Computed values

r²SCAN predicts that GdFeO3-type bismuth manganese trioxide has a net magnetic moment of 0.80 μB per atom. In the lab, BiMnO3 (monoclinic perovskite, C2/c) shows a saturation moment per atom of 0.72 μB. HSE gives the (100) facet of K3OBr in P4/mbm (10.9 Å thick film) an electron affinity of 0.74 eV. r²SCAN predicts that the (100) facet of AlAg4 in I4/m (9.5 Å thick film) has a work function of 3.98 eV. GW (G0W0 from PBEsol) gives the (001) facet of calcium fluorotitanate in Fm-3m (12.3 Å thick film) a calculated band gap of 10.00 eV. HSE predicts that ScGeSe in P4/nmm has a density of states within about 0.2 eV of the Fermi level of 0.256 states/eV per atom. GGA-PBEsol predicts that the (010) facet of Zn2Fe in Cmcm (13.9 Å thick film) has a density of states within about 0.2 eV of the Fermi level of 0.617 states/eV per atom, a spin polarisation near the Fermi level of -24.23 % and a largest spin moment on one atom of 2.215 μB. HSE gives Sn2Ge5 in P-1 a density of states within about 0.4 eV of the Fermi level of 0.033 states/eV per atom. HSE gives CrV5 in P63/mmc a density of states within about 0.4 eV of the Fermi level of 0.388 states/eV per atom. PET-OMat-S (machine-learned potential) gives MoW2Nb in Immm a volume of 16.5 Å³ per atom. HSE predicts that the (010) surface of Mg3ZnO4 in Cm (8.2 Å film) has an ionization potential of 6.56 eV. optB88-vdW predicts that a (110) slab of CuSc2Y (about 8 Å thick, orientation given in the ordered crystal's axes, with lithium in place of the outermost scandium) has a density of states within about 0.2 eV of the Fermi level of 1.127 states/eV per atom. r²SCAN predicts that a neutral Pd_i center in In2Pd in I4/mcm (24 atoms/cell) has a density of states within about 0.4 eV of the Fermi level of 0.392 states/eV per atom. MACE-MPA-0 (machine-learned potential) predicts that a Sn_Sb center (site 2 of 2) in AgBaSb in P-6m2 (1/12 substitution) has a substitution energy of 0.88 eV. HSE predicts that the (110) facet of PdPtSc2 in Fm-3m (13.8 Å thick film) (remark: doubtful: it includes the strain energy of another functional's geometry) has a surface energy of 1.28 J/m². evGW0@PBEsol gives a neutral V_Te center (site 2 of 3) in ordered Mg0.25Hg0.75Te in Pmn21 (32 atoms/cell) a calculated widest gap near the Fermi level of 1.079 eV and a calculated gap between filled and empty levels of 1.079 eV. GGA-PBEsol gives ordered BaSe0.6S0.2Te0.2 in Cm a formation energy of -2.01 eV per atom. HISS gives an As_Sb center in Mg2EuSb2 in P-3m1 (with 16.7% arsenic) a density of states within about 0.4 eV of the Fermi level of 0.001 states/eV per atom, a net spin moment of the cell of 21 μB and a largest spin moment on one atom of 6.995 μB. BEEF-vdW predicts that the (010) facet of Ga2Ni4La2Ca in C2/m (4.1 Å thick film) (remark: doubtful: it includes the strain energy of another functional's geometry) has a surface energy of 1.02 J/m². r2SCAN+SOC gives the (11-20) surface of La3GeS2 in P-3m1 (10.6 Å film) a work function of 2.79 eV. r²SCAN predicts that P substituting for O (site 2 of 4) in CaAl2O4 in P21/m (12.5% P) has a calculated gap between filled and empty levels of 0.000 eV. r²SCAN predicts that the (10-10) surface of La3Au2Ag3 in P-62m (19.3 Å film) has a work function of 3.06 eV. HSE gives the (100) facet of Al2CuPd6 in Fmmm (4.0 Å thick film) a work function of 5.06 eV. r²SCAN predicts that TaMnCa2O6 in P21/m has a formation energy of -3.06 eV per atom. SOGGA gives ordered Zn0.5Cd0.5N6 in P1 a volume of 15.1 Å³ per atom. r²SCAN gives a Fe_Mn center (12-fold site) in Mn2Ge in I4/mmm (with 5% iron) a density of states within about 0.4 eV of the Fermi level of 0.662 states/eV per atom, a spin polarisation near the Fermi level of 1.21 %, a net spin moment of the cell of 50.98 μB and a largest spin moment on one atom of 3.112 μB. GGA-PBEsol gives a neutral Ga vacancy (5-fold site) in Y2Au4ZnGa3 in P-4m2 (30-atom cell) a density of states within about 0.4 eV of the Fermi level of 0.504 states/eV per atom. TM gives Ge substituting for Al in Y6Al2O in Fm-3m (12.5% Ge) a density of states within about 0.4 eV of the Fermi level of 0.911 states/eV per atom. r2SCAN+rVV10 gives Ni substituting for Co in CuCoGaO4 in Imma (1 in 4) (remark: not the ground state) a density of states within about 0.4 eV of the Fermi level of 0.279 states/eV per atom, a spin polarisation near the Fermi level of -83.03 %, a net spin moment of the cell of 19 μB and a largest spin moment on one atom of 2.755 μB. EAM (force field) gives Ni3Pd2Co2 in R3m a shear modulus (Hill average) of 59.88 GPa, a Young's modulus (Hill average) of 160.0 GPa, an elastic constant C11 of 258.5 GPa, an elastic constant C12 of 121.3 GPa, an elastic constant C13 of 105.0 GPa and an elastic constant C33 of 281.6 GPa. HSE06+D3(BJ) gives a nanosheet of indium sesquitelluride in P1 (1 ML) a calculated smallest direct gap of 1.424 eV. When bulk In2Te3 (F-43m) is measured, the smallest direct gap is 1.14 eV (298 K). EAM (force field) predicts that Ni12Au2Co13 in I4/mmm (well-separated dopants) has an interaction energy of the pair (negative for attraction) of -0.071 eV. r2SCAN+SOC predicts that Ga substituting for B in PdNi2B in Cmcm (1 in 6) (remark: doubtful: it includes the strain energy of another functional's geometry) has a substitution energy of 0.65 eV.